Simulation summary

CdHg2Zn5S8 [Pm] by HSE06@PBE → computed E_gap 2.11 eV
rhombohedral ZrSSe [R3m, No. 160], 2D sheet, 1-layer-thick film by LDA (remark: doubtful) → IP 6.66 eV
monoclinic Mo2NbS3Se3 [Cm, No. 8] by PBE+D3(BJ) → heat of formation -0.91 eV atom⁻¹
rhombohedral Al4NiRu [R-3m, No. 166], Co_Ru defect, 1/4 substitution by GGA-PBE → N(E) within ~0.4 eV of EF 0.494 states/eV per atom
Ga4PAsSb2 [P1], neutral Ga-on-Sb antisite (site 1 of 2), 32-atom cell, from the pure elements by WC (remark: doubtful: it includes the strain energy of another functional's geometry) → defect formation enthalpy ΔHf 0.89 eV
Ca2PbO4 [Pbam], (010) surface, 19.8 Å film by PBE+D3 → IP 4.91 eV
ZrTiO4 [P2/c], (001) surface, 5.2 Å film by PET-OMat-S+D3(BJ) (machine-learned potential) → E_surf 1.21 J m⁻²
rhombohedral Al2PAs [R3m, No. 160], (11-20) facet, 3.9 Å thin film by LDA → computed direct band gap 2.155 eV